First-principles data

| compound | symmetry | system | method | remark | result |
|---|---|---|---|---|---|
| Mo₂Sb₃ | C2/m | (100) face, 5.9 Å film | r2SCAN+SOC | - | density of states N(E) averaged over approximately EF ± 0.2 eV 0.396 states/eV per atom |
| Nb₄AuSiC₂ | P6̄m2 | - | HSEsol | - | density of states N(E) averaged over approximately EF ± 0.2 eV 0.357 states/eV per atom |
| PtAg₂ | P3̄m1 | (101̄1) face, 6.9 Å film | DFT (PBEsol) | - | density of states N(E) averaged over approximately EF ± 0.2 eV 0.462 states/eV per atom |
| WCr₂ | - | (10-10) film, about 8 Å thick | SOGGA | - | density of states N(E) averaged over approximately EF ± 0.2 eV 1.209 states/eV per atom |
| AlTiSiN | P63mc | (10-10) surface, 9.8 Å film | DFT (PBEsol) | doubtful: the cells may differ in a second way, such as a distortion that only some of them made, so their differences needn't come from the stated change | density of states N(E) averaged over approximately EF ± 0.2 eV 0.531 states/eV per atom |
| YAu₂In | P6₃/mmc | (112̄0) face, 9.4 Å film | r2SCAN+SOC | - | density of states N(E) averaged over approximately EF ± 0.2 eV 0.568 states/eV per atom |
| Ru₂RhPt | P4mm | (110) face, 3.8 Å film | DFT (PBEsol) | - | density of states N(E) averaged over approximately EF ± 0.2 eV 1.551 states/eV per atom |
| W₂N₃ | P6₃/mmc | sheet, 2 layers | r2SCAN+D3(BJ) | - | density of states N(E) averaged over approximately EF ± 0.2 eV 0.353 states/eV per atom |
| Ba₃SrCa₂ | P4/mmm | (110) face, 6.6 Å film | WC | - | density of states N(E) averaged over approximately EF ± 0.2 eV 1.056 states/eV per atom |
| Sc₄Pt₂CuZn | - | (11-20) film, about 9 Å thick ({110} on the underlying cubic axes) | DFT (PBEsol) | - | density of states N(E) averaged over approximately EF ± 0.2 eV 0.876 states/eV per atom |
| CoPdAu₂Sn₄ | C2/m | - | DFT (r2SCAN) | - | density of states N(E) averaged over approximately EF ± 0.2 eV 0.468 states/eV per atom |
| Fe2NiP | I-4 | (100) surface, 8.9 Å film | DFT (LDA) | - | density of states N(E) averaged over approximately EF ± 0.2 eV 0.945 states/eV per atom; spin polarization ratio near the Fermi energy -40.00 %; highest spin moment of any atom 2.894 μB |
| TiAu | - | (100) film, about 14 Å thick | SOGGA | - | density of states N(E) averaged over approximately EF ± 0.2 eV 1.172 states/eV per atom; spin polarization ratio near the Fermi energy 1.80 %; highest spin moment of any atom 0.707 μB |
| Sr₂Pt₂In | C2/c | (100) face, 19.9 Å film | DFT (PBEsol) | - | density of states N(E) averaged over approximately EF ± 0.2 eV 0.467 states/eV per atom |
| SrIrNiZn | R3m | (112̄0) face, 4.2 Å film | DFT (r2SCAN) | - | density of states N(E) averaged over approximately EF ± 0.2 eV 0.672 states/eV per atom |
| Ti₂WCu₄Al | P2₁/m | (010) face, 8.3 Å film | DFT (PBEsol) | - | density of states N(E) averaged over approximately EF ± 0.2 eV 0.713 states/eV per atom |
| CrMoAs₂ | Pmc2₁ | (010) face, 12.5 Å film | r2SCAN+rVV10 | - | density of states N(E) averaged over approximately EF ± 0.2 eV 0.736 states/eV per atom |
| InBiO₂ | - | (10-10) film, about 9 Å thick (on the ordered crystal's own axes), with As for the outermost Bi | DFT (r2SCAN) | - | density of states N(E) averaged over approximately EF ± 0.2 eV 0.199 states/eV per atom |
| Ni₈Sb | I4/mmm | - | GAM | - | density of states N(E) averaged over approximately EF ± 0.2 eV 1.400 states/eV per atom; spin polarization ratio near the Fermi energy -60.59 %; highest spin moment of any atom 0.437 μB |
| YRh2GaSi | P4/nmm | - | AM05 | - | density of states N(E) averaged over approximately EF ± 0.2 eV 0.624 states/eV per atom |
| LaTiO₃ | C2/m | - | DFT (PBEsol) | - | density of states N(E) averaged over approximately EF ± 0.2 eV 0.259 states/eV per atom |
| Ni2Si | P4/nmm | (100) surface, 11.9 Å film | DFT (PBEsol) | - | density of states N(E) averaged over approximately EF ± 0.2 eV 0.385 states/eV per atom |
| TiNbV | P4/nmm | - | SCAN+rVV10 | - | density of states N(E) averaged over approximately EF ± 0.2 eV 1.465 states/eV per atom |
| Au3Cu2In | Cmmm | (010) surface, 19.4 Å film | TASK | - | density of states N(E) averaged over approximately EF ± 0.2 eV 0.273 states/eV per atom |